First-principles data

crystal & case & method & remark & E$_{em}$^vert (h⁺ capture, initial q = -1) [eV] & vertical absorption energy for exciting a valence band electron to the defect at charge 0 [eV] \\
\hline
baddeleyite-type hafnia & missing O atom, O sublattice position coordinated by 4 Hf atoms, mean separation 2.20 Å, total spin magnetization 0 μB (charge state 0), 1 μB (charge state -1) & DD-r²SCAN & the host also self-traps holes; such values missed their lab check & 4.98 & 6.57 \\